TiTaW2Mo4 [P4/mmm], +2.25% biaxial strain in (001), no Poisson relaxation
functional: vdW-DF2
density of states within about 0.2 eV of the Fermi level: 0.677 states/eV per atom
energy relative to the unstrained cell: 26.60 meV/atom
mean in-plane stress, positive in tension: 10.24 GPa

Ti4AlC2Sn [P-6m2], under +4.5% shear between [11-20] and [0001]
functional: LAK
density of states within about 0.2 eV of the Fermi level: 0.323 states/eV per atom

Co2Ni3Al5 [Cmmm]
functional: DFT-PBE
density of states within about 0.2 eV of the Fermi level: 0.466 states/eV per atom

PdGe [P6_3/mmc]
functional: DFT-PBEsol
density of states within about 0.2 eV of the Fermi level: 0.500 states/eV per atom
mean Fermi velocity: 7.229 10⁵ m/s